Formula  System  Functional  Remark  Q_Bader of Hf (ground state) [e]  Q_Bader of Hf (final state, incl. core-hole charge) [e]  max–min spread in initial-state Hf 4f7/2 chemical shifts among like atoms [eV]
hydroxylated monoclinic HfO2(-111), with 2.3 terminal OH and 2.3 bridging OH per nm²  surface Hf atom (bonded to 6 O, and to O of the adsorbate; 1.6 Å below the adsorbate-free surface's top heavy atom; one of 3 alike) beside intact adsorbed Co(CO)3(NO), coverage 0.76 per nm²  r2SCAN on r2SCAN+rVV10 geometries  a bond of the surface opens  2.66  2.78  0.14